Computed values

Formula & Space group & Case & Method & Remark & Result \\
\hline
lanthanum–germanium co-doped tetragonal ZrO2 (P42/nmc), on 6.25% and 3.12% of cation sites respectively, with 1.56% of O sites vacant as compensation & - & stress-free, one quasi-random Zr29La2GeO63 cell & DFT-r2SCAN & not checked against measurements; the tetragonal cell is distorted, and is tetragonal only on average & mean optical permittivity 4.99 \\
low-density non-crystalline InGaZnO4 (mass density 5.53 g/cm³) & - & Zn atom (bonded to 5 O; to 4 O without the defect; 2.33 Å from the defect) at interstitial H (charge -1; as a hydroxyl; nearest metals Zn at 2.3 Å, In at 2.6 Å, Zn at 2.9 Å, In at 2.9 Å and Ga at 2.9 Å) & LAK on r2SCAN geometries & such values missed their lab check; a learned potential made the glass; metals trap two of the electrons, and in HSE06 such forms are almost never as stable as charge +1 & quadrupole coupling C_Q of ⁶⁷Zn -15.4 MHz \\
single W adatom on Si(100)-(2×1), with one NH2 and one H on each dimer, and every NH2 on the same side of the row & - & including any reaction with the surface & rev-vdW-DF2 & the same calculation in r2SCAN+rVV10 missed its lab check; an atom lies within the surface; it reacts with the surface, and a lower structure may well be missing & binding energy against the free atom (positive if bound) 4.90 eV \\
GaP (gallium(III) phosphide) & - & In_Ga, in its lowest form at each charge & DFT-r2SCAN & not checked against measurements & isotropic principal value of the elastic dipole (positive if it expands the crystal) (charge 0) 5.5 eV \\
adsorbate-free Mo(110) & - & one impact of a neutral 25 eV Ar atom, incident along the normal, on a line that passes 0.87 Å from Mo at the top and 0.84 Å from Mo 2.1 Å below the top, slab at 0 K, at the moment of the greatest force on the projectile & PBEsol on r2SCAN geometries & not checked against measurements; one trajectory, not a mean & potential energy (relative to the slab at rest and the projectile far away) 13.74 eV \\
pyrrole adsorbed on hydroxylated α-Al2O3(0001), with 15.3 bridging OH per nm² & - & coverage 0.73 per nm², intact & r2SCAN+rVV10 & not checked against measurements & adsorption energy (negative if bound) -0.66 eV \\
the aqueous conversion of [Cu(C2H6O2)(H2O)5]²⁺ (octahedral, doublet, ligand bound by 1 alcohol OH, protonated at alcohol O and coordinated alcohol O) to [Cu(C2H6O2)(H2O)4]²⁺ (square pyramidal, doublet, ligand bound by 1 alcohol OH, protonated at alcohol O and coordinated alcohol O) & - & balanced by liquid water; ligand, in any protonation state: ethylene glycol & PBE0-D3(BJ)/SMD//B3LYP-D4 with no outer waters & not checked against measurements & standard Gibbs energy change at 25 °C 10.2 kJ/mol \\
hydroxylated monoclinic HfO2(-111), with 2.3 terminal OH and 2.3 bridging OH per nm² & - & surface O atom (bonded to 3 Hf, and to Hf of the adsorbate; 1.2 Å below the adsorbate-free surface's top heavy atom) beside the adsorbed product of the step O-H* + Hf(NEt2)4 → O-Hf(NEt2)3* + HNEt2, coverage 0.76 per nm² & r2SCAN on r2SCAN+rVV10 geometries & the product may have lower forms & Bader charge of O (ground state) -1.37 e; Bader charge of O (with the core hole, counting its charge) -0.84 e \\
F on O's site in amorphous In-Ga-Zn oxide (In:Ga:Zn = 3:1:1) & - & at an O site originally bonded to Zn at 2.00 Å, Zn at 2.06 Å, In at 2.12 Å, In at 2.21 Å & DD-PBE0 & a learned potential made the glass; not checked against measurements; one site in one model & transition level below conduction band (+1/-1) -0.58 eV \\
Rh & Fm-3m & Ge on Rh's site at the top of the slip by 1/6[11-2] on (111) & DFT-r2SCAN & not checked against measurements & segregation energy (on the site nearest the fault plane, negative if bound) -0.146 eV; change in the fault energy per 1% of sites (estimated for a dilute random solution) -9.5 mJ/m² \\
gaseous GaMe2(hfac) & - & name: (hexafluoroacetylacetonato)dimethylgallium & ωB97M-V without VV10//ωB97X-D3(BJ) & not checked against measurements & mean static electronic polarizability 18.7 Å³ \\
an isolated pair of neutral Sc and Fe atoms & - & lowest electronic state found, spin-unrestricted & scalar-relativistic r2SCAN & spin-contaminated, so the true ground state's may differ & net number of unpaired spins (0.5 Å apart) 1; net number of unpaired spins (1.6 Å apart) 1; net number of unpaired spins (1.8 Å apart) 1 \\